DFT results

compound  space group  functional  formation energy from the elements [eV atom⁻¹]
Nb5CuSn3  P63/mcm  r2SCAN meta-GGA  -0.17